Calculated properties

orthorhombic KNaSrHgSbAs in Pmc21
functional: r²SCAN
calculated smallest direct band-gap energy E_g,dir: 0.40 eV

Bi10SiF6 in P-1
functional: r²SCAN
formation energy: -1.30 eV per atom

tetragonal copper(I) perrhenate(301) surface in I-4
functional: r²SCAN+U
surface energy: 0.16 J/m^2

cubic RuRh3Al4(321) surface in Im-3m
functional: r²SCAN
surface energy: 2.66 J/m^2